Crystal & System & Functional & Remark & Result \\
\hline
a-Si$_{3}$N$_{4}$ slab terminated by NH$_{2}$ (4.3 nm⁻²) and NH (4.3 nm⁻²) & reaction [C8H17O3P]H* + MoCl5 → [C8H17O3P]MoCl4* + HCl at a full inhibitor layer of octylphosphonic acid (bound by OctPO3H2 + NH2* → PC8H18O3* + NH3; 4.3 per nm²), less one molecule per cell,, A = 1.16 nm² per cell & r2SCAN+rVV10 & not checked against measurements; an unconfirmed saddle; its edge-sharing tetrahedra may be unusually reactive; one patch of a glass that a learned potential made; the reference layer relaxed to a lower form; the slab has a lower form & energy of the transition state with respect to the separated reactants 0.46 eV; barrier height measured from the adsorbed state 0.97 eV \\
a-SiO$_{2}$ slab with 4.1 surface OH per nm² & reaction Ru(chd)(CO)3 → Ru(chd)(CO)2* + CO (Ru(chd)(CO)3 = tricarbonyl(1,3-cyclohexadiene)ruthenium) at a full inhibitor layer of bis(dimethylamino)dimethylsilane (bound by SiMe2(NMe2)2 + H* → SiC4H12N* + C2H7N; 2.1 per nm²), less one molecule per cell,, lateral cell area 1.45 nm², under 10 Pa of gas & transition-state theory on optB88-vdW//r2SCAN+rVV10 & not checked against measurements; one patch of a glass that a learned potential made; the reference layer relaxed to a lower form; the slab has a lower form; with estimated vibrations & log10(net TOF / s⁻¹) at 150 °C, without competing reactions -7.9; log10(net TOF / s⁻¹) at 250 °C, without competing reactions -6.4; log10(net TOF / s⁻¹) at 350 °C, without competing reactions -5.4 \\
reaction Rh(cyclo[CCHCHCHCH])(C2H4)2* → Rh(C2H4)2* + cyclo[CCHCHCHCH]* on Si-terminated MnP-type RhSi(011) (axes b < a < c) & - & optB88-vdW//rev-vdW-DF2 & this method puts whole depositions too far uphill & reaction energy with each species adsorbed separately -0.42 eV \\
m-HfO$_{2}$ & Tc atom occupying a Hf lattice site, μ$_{tot}$(q = -3) = 0 μB, μ$_{tot}$(q = -4) = 1 μB, q = -3 in a metastable atomic configuration & r²SCAN & one charge is never the lowest (negative U); a lower electronic state was found; the host also self-traps holes; such barriers missed their lab check, and real ones can be far lower & hole capture barrier from Marcus theory (initial charge state -4) 1.18 eV \\
monolayer h-BN & reaction HfCl4 → HfCl3* + Cl* (dissociative adsorption), in-plane supercell area of 1.35 nm² & r2SCAN+rVV10 & - & E$_{HOMO}$ (slab, vs. vacuum, before reaction) -6.42 eV; energy of the slab's lowest unoccupied state relative to the vacuum level before reaction -0.82 eV; change in the cell's outward dipole (with the products adsorbed, from the surface before the step) -0.74 e Å \\
the gas-phase dissociative electron attachment e⁻ + PCl2(NCO) → PCl(NCO) + Cl⁻ & - & ωB97M-V//ωB97X-D3(BJ) & not checked against measurements & 0 K thermochemical limit for the reaction -0.26 eV \\
gaseous SiF2I2 & name: difluorodiiodosilane & CCSD(T)//ωB97X-D3(BJ) & not checked against measurements & EA_adiab 1.29 eV; anion VDE 2.61 eV \\
wurtzite AlN with B on 16.7% of the cation sites & (0001) film at +1% biaxial strain, one quasi-random Al40B8N48 cell, single domain & r²SCAN & not checked against measurements & second-order elastic constant C11 410 GPa; second-order elastic constant C12 130 GPa; second-order elastic constant C13 116 GPa; second-order elastic constant C33 381 GPa; second-order elastic constant C44 134 GPa \\